Computed values

Compound, System, Theory, Mean Bader charge on Zn atoms [e], Mean Bader charge on Zr atoms [e], Mean Bader charge on O atoms [e]
wurtzite-structure ZnO with 4.17% cation-site occupancy by zirconium and 4.17% charge-compensating metal-site vacancies, "zero external stress, random alloy modelled by one Zn44Zr2O48 SQS", r²SCAN+rVV10, 1.29, 2.55, -1.29